Computed values

| Formula | Space group | Case | Theory | Remark | Result |
|---|---|---|---|---|---|
| α-cristobalite SiO2 (101) with silanol number α_OH = 4.9 nm⁻² (single silanols) | - | O atom (in C5HCuF6O2; bonded to C and Cu; one of 2 alike) of the adsorbed product of the step O-H* + Cu(hfac)2 → O-Cu(hfac)* + Hhfac, adsorbed at an areal density of 0.61/nm² | PBEsol ΔSCF on r2SCAN+rVV10 geometries | its lab check passed, but had no case like this; the product may have lower forms | O 1s BE (vs. E_vac of the adsorbate-free surface, one-point calibration to experiment) 538.67 eV; ΔBE(O 1s) vs. the substrate peak 0.73 eV |
| monoclinic HfO2 | P21/c | Ca on Hf's site next to N on O's site, charge 0, spin 1/2, on the O site with 3 Hf at a mean 2.08 Å, about C1 symmetry, nucleus: O with 4 Hf at 2.15 to 2.27 Å, 3.6 Å from the atom with the most spin | hybrid DFT (HSE06) | - | ¹⁷O isotropic hyperfine coupling constant -2.68 MHz; anisotropic part b of the ¹⁷O hyperfine interaction (A∥ = a_iso + 2b) -0.90 MHz; e²qQ/h for ¹⁷O -0.84 MHz; η_EFG 0.35; integrated spin magnetization in the atom's Voronoi volume 0.004 electrons; net p-electron spin within the atom's projector augmented-wave sphere 0.003 electrons |